PtTa2Te6 (space group #12)
functional: r²SCAN+rVV10
Pt 5d orbital occupancy per atom: 9.0
platinum 5d band centre (filled states only, Fermi level at zero): -3.21 eV
Ta 5d orbital occupancy per atom: 4.0
tantalum 5d band centre (filled states only, Fermi level at zero): -2.72 eV
Te 5s orbital occupancy per atom: 1.8
tellurium 5s band centre (filled states only, Fermi level at zero): -11.47 eV

BiK2SbS4 (space group #10)
functional: r²SCAN+rVV10
K 3p orbital occupancy per atom: 6.0
K 3p-band center vs. VBM (occupied states): -13.45 eV
Bi 6s orbital occupancy per atom: 2.0
Bi 6s-band center vs. VBM (occupied states): -9.84 eV
Bi 6p orbital occupancy per atom: 2.1
Sb 5s orbital occupancy per atom: 2.0

ordered Ta0.5Nb2.5W (space group #139)
functional: r²SCAN
Ta 5d orbital occupancy per atom: 3.9
tantalum 5d band centre (filled states only, Fermi level at zero): -1.64 eV
Nb 4d orbital occupancy per atom: 4.3
niobium 4d band centre (filled states only, Fermi level at zero): -1.83 eV
W 5d orbital occupancy per atom: 4.9
tungsten 5d band centre (filled states only, Fermi level at zero): -1.96 eV

C5H9N2O4P (space group #4)
functional: r²SCAN+rVV10
C 2p orbital occupancy per atom: 2.8
C 2p-band center vs. VBM (occupied states): -5.31 eV
H 1s orbital occupancy per atom: 0.6
H 1s-band center vs. VBM (occupied states): -7.00 eV
P 3p orbital occupancy per atom: 1.1
P 3p-band center vs. VBM (occupied states): -5.79 eV

Tl2Zn3RuF12 (space group R-3m)
functional: r²SCAN
Ru 4d orbital occupancy per atom: 5.6
Ru 4d-band center vs. VBM (occupied states): -4.00 eV
F 2p orbital occupancy per atom: 5.7
F 2p-band center vs. VBM (occupied states): -4.36 eV

Ti2RhIr (space group Cmmm)
functional: r²SCAN
Ti 3d orbital occupancy per atom: 2.8
titanium 3d band centre (filled states only, Fermi level at zero): -2.74 eV
Rh 4d orbital occupancy per atom: 8.3
rhodium 4d band centre (filled states only, Fermi level at zero): -3.38 eV
Ir 5d orbital occupancy per atom: 8.0
iridium 5d band centre (filled states only, Fermi level at zero): -3.75 eV

garnet-type Y2Sr3Ge3O12
functional: r²SCAN
Y 4d orbital occupancy per atom: 1.2
Y 4d-band center vs. VBM (occupied states): -2.15 eV
Ge 4s orbital occupancy per atom: 0.6
Ge 4s-band center vs. VBM (occupied states): -6.12 eV
Ge 4p orbital occupancy per atom: 1.0
Ge 4p-band center vs. VBM (occupied states): -3.26 eV

Ni3Mn2La (space group #191)
functional: r²SCAN
Ni 3d orbital occupancy per atom: 8.8
nickel 3d band centre (filled states only, Fermi level at zero): -2.05 eV

Au2O7Se2 (space group #32)
functional: r²SCAN+rVV10
Au 5d orbital occupancy per atom: 8.8
Au 5d-band center vs. VBM (occupied states): -3.68 eV
Se 4p orbital occupancy per atom: 2.1
Se 4p-band center vs. VBM (occupied states): -5.33 eV
O 2p orbital occupancy per atom: 4.8
O 2p-band center vs. VBM (occupied states): -3.39 eV

Ga4Cu3PdSr2 (space group #115)
functional: r²SCAN
Ga 4p orbital occupancy per atom: 2.5
gallium 4p band centre (filled states only, Fermi level at zero): -2.44 eV

Fr2TeBr4Cl2 (space group #139)
functional: r²SCAN+rVV10
Te 5s orbital occupancy per atom: 2.0
Te 5s-band center vs. VBM (occupied states): -10.82 eV
Te 5p orbital occupancy per atom: 2.8
Br 4p orbital occupancy per atom: 5.4
Br 4p-band center vs. VBM (occupied states): -1.66 eV
Cl 3p orbital occupancy per atom: 5.5

Sn3TlNa5 (space group #14)
functional: r²SCAN
Sn 5p orbital occupancy per atom: 3.1
Sn 5p-band center vs. VBM (occupied states): -1.66 eV